With DFT-r2SCAN, we obtain for B on C's site next to O on C's site in 4H-SiC (P63mc) (4H polytype, charge +1, on the C site with 4 Si at 1.89 Å and the C site with 4 Si at 1.88 to 1.90 Å, atom: B with 4 Si at 1.85 to 1.95 Å, part of the defect) a ground-state Bader charge of B of -2.60 e. With DFT-PBEsol, we obtain for S solute atom at the [1$\bar{1}$0]-axis Σ11 symmetric tilt CSL boundary on the (332) plane of fcc Cu (area per solute atom of 1.20 nm²) (remark: only its sign in r2SCAN was checked against measurements) a solute-induced change in the work of separation per solute atom in the Rice-Wang model, lowest-energy site on either fracture surface (negative = embrittling) of -1.70 eV.